Q: What does detailed balance with unit sticking on rev-vdW-DF2 give for the CH3NCO/Ru(10-11) adsorption system (remark: this method missed its lab check on binding energies)?
A: The log10(k_des/s⁻¹) at 200 °C is -5.0, the log10(k_des/s⁻¹) at 300 °C is -1.0 and the log10(k_des/s⁻¹) at 400 °C is 1.8.

Task: estimate the HSE06 result for a Si_3≡Si• defect near the interface of the ZrO2/SiO2/Si(001) stack (0.6 Å into the Si from interface 1, the upper (001) face of Si against SiO2) (remark: one site in one model; shallow levels aren't counted).
Answer: charge state of lowest formation energy with EF at the silicon valence band edge 0.00 e and equilibrium charge state at EF = EC in Si -1 e

Q: What does r2SCAN-D4//ωB97X-D3(BJ) give for the gas-phase electron-impact dissociative ionization e + GeCl2(C2H4) → GeCl2⁺ + C2H4 + 2e (remark: not checked against measurements)?
A: The thermochemical onset at 0 K is 10.29 eV.

Q: What does r2SCAN+rVV10 give for polar orthorhombic (Pca21) ZrO2 with Ce on 6.25% of the cation sites ((001) film at +1% biaxial strain, one quasi-random Zr30Ce2O64 cell)?
A: The Bader charge of Ce (average) is 2.42 e, the Bader charge of Zr (average) is 2.69 e and the Bader charge of O (average) is -1.34 e.

Q: What does transition-state theory on r2SCAN+rVV10 give for the reaction [C4H11O2Si]* + Mo(CO)6 → [C4H11O2Si]Mo(CO)5* + CO at a full inhibitor layer of butyltrihydroxysilane (bound by Si(nBu)(OH)3 + H* → SiC4H11O2* + H2O; 2.8 per nm²), less one molecule per cell, on amorphous SiO2 with 4.1 OH per nm² (1.45 nm² cell, gas at 10 Pa) (remark: not checked against measurements; one patch of a glass that a learned potential made; the slab has a lower form; with estimated vibrations)?
A: The Arrhenius activation energy of the surface reaction starting from the adsorbed state at 250 °C is 1.33 eV, the log10 of the forward prefactor in s⁻¹ at 250 °C, with the adsorbed state as the initial state is 12.6, the lg(k/s⁻¹) for the reaction starting from the adsorbed state, 250 °C is -0.2, the log10 of the reverse rate constant in s⁻¹ at 250 °C is 8.3 and the log10 of the reaction probability at 250 °C is -10.0.

Q: What does rev-vdW-DF2 give for Co(CH2CHCH2)(CO)2 on Co/Si-terminated CoSi(100) with 3.8 preadsorbed CO per nm² (1.56 nm² cell) (remark: an adsorbed state may be short-lived)?
A: The Bader net charge Q_ads is -0.70 e, the change in work function due to adsorption is -0.02 eV and the maximum harmonic vibrational wavenumber of the adsorbate is 3079 cm^-1.

Task: estimate the r²SCAN result for C substituting for Si at the Σ9 (221)[1-10] symmetric tilt grain boundary in fluorite CoSi2 (substituting for Si 1.9 Å from the boundary plane, one solute atom per 1.27 nm²) (remark: not checked against measurements).
Answer: impurity segregation energy with respect to a substitutional lattice site in bulk CoSi2 (negative if bound) -0.39 eV

Task: estimate the r2SCAN-D4//ωB97X-D3(BJ) result for the reactant complex of the gas-phase reaction MoOF4 + Si(NH2)4 → MoO(NH2)F3 + SiF(NH2)3 (singlet; second reactant: a molecular model of an amino group; surface modeled: silicon nitride) (remark: not checked against measurements).
Answer: enthalpy relative to the separated reactants at 298 K -97.2 kJ mol⁻¹